DFT results

Crystal & Space group & Case & Functional & Bulk modulus B [GPa] \\
\hline
Ag3 Bi2 & #164 & - & PET-OMAD-S (machine-learned potential) & 71 \\
L12 PdPt$_3$ & - & - & EAM (force field) & 284 \\
O8 Si3 Sn1 & #10 & - & MACE-MPA-0+D3(BJ) (machine-learned potential) & 264 \\
Co3 Mg2 O5 & #119 & - & SevenNet-0 (machine-learned potential) & 118 \\
anti-Ruddlesden-Popper Sr4P2O & I4/mmm & - & SevenNet-0 (machine-learned potential) & 50 \\
As2 In5 Sb3 & #119 & - & PBEsol & 47 \\
Hg8 S1 Se3 Te4 & #12 & - & PET-MAD-S 1.6 (machine-learned potential) & 57 \\
Fe1 Ni6 Pt1 & #123 & - & MACE-MPA-0 (machine-learned potential) & 212 \\
TiV & I41/amd & - & MACE-MPA-0 (machine-learned potential) & 101 \\
As1 Li3 & #194 & - & PBE & 35 \\
Al2 As3 Ga4 P3 & #8 & - & GFN1-xTB (tight binding) & 61 \\
S2 Sn1 Zn1 & #6 & - & LDA & 32 \\
Ga6AlN7 & C2/m & - & SevenNet-l3i5 (machine-learned potential) & 217 \\
B2 Ge1 O6 Pb1 & #148 & - & PBEsol & 133 \\
ZrMoMn2Ru4 & R-3m & - & PET-OMat-S (machine-learned potential) & 209 \\
Ge1 Si1 & #194 & - & GFN1-xTB (tight binding) & 103 \\
MoSSe & P3m1 & - & optB88-vdW & 49 \\
Ni2InSb & Pmn21 & - & PET-OMat-S (machine-learned potential) & 89 \\
Al2 Sc1 & #227 & keeping the ScCo$_2$ lattice & PBEsol & 276 \\
Mo2 Se7 Te1 W2 & #156 & - & GFN1-xTB (tight binding) & 54 \\
L10 TiGa & #123 & - & PET-OMAD-S (machine-learned potential) & 114 \\
Se4 W1 Zr1 & #187 & - & GFN1-xTB (tight binding) & 50 \\
HfMoO5 & C2/m & Cm order with 86% unlike pairs & PET-MAD-S 1.6 (machine-learned potential) & 110 \\
SnPb & Fm-3m & - & PBE & 41 \\